Calculated properties

compound  space group  system  theory  remark  ε(0)
CaSbO2Cl  P21/m  +2% biaxial strain in the (001) plane, other dimensions held  PBEsol  -  15.7
K2Na2MgZn3P4  Fmm2  -  r²SCAN  -  14.4
ordered Mg0.75Zn0.25Se  R-3m  -  r²SCAN  -  29.9
Na3Ca3P2Sb  P-62m  -  r²SCAN  doubtful  23.2
Na2SnGeCl6  R3  -1% uniaxial strain along [1-100]  PBEsol  -  11.0
KAlSbH  R3m  +2% biaxial strain in the (0001) plane  r²SCAN  -  9.5
KH3N3C3O3Cl  R3m  -  r²SCAN  -  5.5
LiGaSeS  I212121  -1.5% biaxial strain in the (001) plane  r²SCAN  -  7.7
LiZn2GaO4  I-42m  -  PBEsol  -  8.2
ordered AlP0.75As0.25  P3m1  -  PBEsol+D3(BJ)  -  10.7
K3VO4  I-42m  -  r²SCAN  -  5.9
Ba2SbBr  R-3m  -  r²SCAN  -  13.7